Calculated properties

* gaseous NbF5(thf)⁺, doublet, in loosely held pieces, cation of: pentafluoro(tetrahydrofuran)niobium: ωB97X-D3(BJ) zero-point energy 3.458 eV